PdNiGe2 (P21/m, monoclinic) (under 12 GPa) was studied in DFT (r2SCAN), where its mean atomic volume equals 13.7 Å3/atom.
Within rVV10, Ti2PtNiCu2Al2 (P-4m2, tetragonal) is found to have a mean atomic volume of 14.1 Å3/atom.